{"compound": "TiSiO4", "space_group": "Cmmm", "method": "PBEsol", "incompressibility [GPa]": 256}